rhombohedral aluminum carbide, uniaxial [1-100] strain of -4.5%; SCAN; calculated smallest direct gap 2.186 eV